Simulation summary

Formula, Space group, Method, Result
BeMn4S5, P3m1, r²SCAN, "gain of a non-collinear order over the lowest collinear one 1.6 meV per magnetic atom; gain of a non-collinear order with the crystal held 1.8 meV per magnetic atom; gain of the lowest order found, collinear or not, over the try's own 1.6 meV per magnetic atom; lead of the lowest order, collinear or not, over parallel spins 204 meV per magnetic atom"
Mn3MoO6, R3, r²SCAN+U, "gain of a non-collinear order over the lowest collinear one 0.0 meV per magnetic atom; gain of a non-collinear order with the crystal held 0.0 meV per magnetic atom; gain of a non-coplanar order over the lowest flat or collinear one 0.0 meV per magnetic atom; gain of the lowest order found, collinear or not, over the try's own 0.0 meV per magnetic atom; net moment per magnetic atom with spins free to turn 1.25 μB; magnetisation with spins free to turn 0.51 T"
MnAlB, Cmcm, r²SCAN, "gain of a non-collinear order over the lowest collinear one 0.0 meV per magnetic atom; gain of a non-collinear order with the crystal held 0.0 meV per magnetic atom; gain of a non-coplanar order over the lowest flat or collinear one 0.0 meV per magnetic atom; gain of the lowest order found, collinear or not, over the try's own 0.0 meV per magnetic atom; net moment per magnetic atom with spins free to turn 0.00 μB; magnetisation with spins free to turn 0.00 T"
Fe2IrTcO8, P2, r²SCAN, "gain of a non-collinear order over the lowest collinear one 0.0 meV per magnetic atom; gain of a non-collinear order with the crystal held 0.0 meV per magnetic atom; gain of a non-coplanar order over the lowest flat or collinear one 0.0 meV per magnetic atom; gain of the lowest order found, collinear or not, over the try's own 0.0 meV per magnetic atom; net moment per magnetic atom with spins free to turn 0.00 μB; magnetisation with spins free to turn 0.00 T"
ThMn2GaGe, P4/nmm, LDA, "gain of a non-collinear order over the lowest collinear one 9.4 meV per magnetic atom; gain of a non-collinear order with the crystal held 14.1 meV per magnetic atom; gain of the lowest order found, collinear or not, over the try's own 9.4 meV per magnetic atom; angle between the nearest spins that lie on no one line 117 °; net moment per magnetic atom with spins free to turn 0.00 μB; magnetisation with spins free to turn 0.00 T"
LaBiIrO6, P-1, r²SCAN, "gain of a non-collinear order over the lowest collinear one 0.0 meV per magnetic atom; gain of a non-collinear order with the crystal held 0.0 meV per magnetic atom; gain of a non-coplanar order over the lowest flat or collinear one 0.0 meV per magnetic atom; gain of the lowest order found, collinear or not, over the try's own 0.0 meV per magnetic atom; net moment per magnetic atom with spins free to turn 0.00 μB; magnetisation with spins free to turn 0.00 T"
Mn6Fe3Se10, C222, r²SCAN, "gain of a non-collinear order over the lowest collinear one 0.0 meV per magnetic atom; gain of a non-collinear order with the crystal held 0.0 meV per magnetic atom; gain of a non-coplanar order over the lowest flat or collinear one 0.0 meV per magnetic atom; gain of the lowest order found, collinear or not, over the try's own 0.0 meV per magnetic atom; net moment per magnetic atom with spins free to turn 1.78 μB; magnetisation with spins free to turn 0.40 T"
FeVO3, P63/mmc, r²SCAN+rVV10, "gain of a non-collinear order over the lowest collinear one 0.0 meV per magnetic atom; gain of a non-collinear order with the crystal held 0.0 meV per magnetic atom; gain of a non-coplanar order over the lowest flat or collinear one 0.0 meV per magnetic atom; gain of the lowest order found, collinear or not, over the try's own 0.0 meV per magnetic atom; net moment per magnetic atom with spins free to turn 1.64 μB; magnetisation with spins free to turn 0.74 T"
CrSbO4, I41md, r²SCAN+U, "gain of a non-collinear order over the lowest collinear one 0.0 meV per magnetic atom; gain of a non-collinear order with the crystal held 0.0 meV per magnetic atom; gain of a non-coplanar order over the lowest flat or collinear one 0.0 meV per magnetic atom; gain of the lowest order found, collinear or not, over the try's own 0.0 meV per magnetic atom; net moment per magnetic atom with spins free to turn 0.00 μB; magnetisation with spins free to turn 0.00 T"
Ba2NiIrO6, Fm-3m, r²SCAN, "gain of a non-collinear order over the lowest collinear one 2.6 meV per magnetic atom; gain of a non-collinear order with the crystal held 3.3 meV per magnetic atom; gain of the lowest order found, collinear or not, over the try's own 2.6 meV per magnetic atom; lead of the lowest order, collinear or not, over parallel spins 3 meV per magnetic atom"
Mn2Ge, P-62m, r²SCAN, "gain of a non-collinear order over the lowest collinear one 0.0 meV per magnetic atom; gain of a non-collinear order with the crystal held 0.0 meV per magnetic atom; gain of a non-coplanar order over the lowest flat or collinear one 0.0 meV per magnetic atom; gain of the lowest order found, collinear or not, over the try's own 0.0 meV per magnetic atom; net moment per magnetic atom with spins free to turn 3.13 μB; magnetisation with spins free to turn 1.73 T"